formula, symmetry, case, theory, remark, DOS within ~0.2 eV of EF [states/eV per atom]
In₄AuNi, "P4/mmm, No. 123", "(101) facet, film thickness 3.7 Å", HSE12, -, 0.470
Rh₅HfY₄, "P4/mmm, No. 123", "(110) facet, film thickness 4.7 Å", hybrid DFT (HSE06), doubtful, 0.542